{"compound": "Al1 Au1 S2", "space_group": "I-42d", "method": "DD-PBE0", "calculated direct gap Eg,dir [eV]": 1.856}